| Formula | Symmetry | Method | Bulk modulus [GPa] |
|---|---|---|---|
| tetragonal V5CoSi2 | P-4m2, tetragonal | PBEsol | 220 |
| rhombohedral ordered Hf1.5Zr0.5C | R-3m, rhombohedral | PET-MAD-S 1.6 (machine-learned potential) | 106 |
| TaHf2S2Se4 | Cm | rVV10 | 39 |
| Sr2Mg2ZnGa3Si4 | Cm | PET-OMat-S (machine-learned potential) | 50 |